With HSE06, we obtain for the H_i–W_Hf complex in monoclinic hafnium oxide in P21/c (remark: some electrons of W_Hf–H_i(-2) may be the host's own) a magnetic moment (q = -2) of 1 μ_B.